DFT results

According to HSE06 ΔSCF on r2SCAN geometries, an In atom (with a share of the trapped electrons; neighbours O at 2.09, 2.19, 2.24, 2.42 and 2.45 Å; nearest metal Zn at 2.76 Å; 4.7 Å from the defect) at interstitial H (charge -1; as a hydroxyl; nearest metals Zn at 2.4 Å, Ga at 2.5 Å, Ga at 2.7 Å, Zn at 2.9 Å and Zn at 2.9 Å) in glassy InGaZnO4 (remark: not checked against measurements; a learned potential made the glass; it may ionize in a larger cell; metals trap two of the electrons, and in HSE06 such forms are almost never as stable as charge +1; without the cell's charged background, about 0.2 eV higher per unit of positive charge) has a core-electron binding energy shift ΔCEBE of In 3d from the In mean in the defect-free film of -0.87 eV.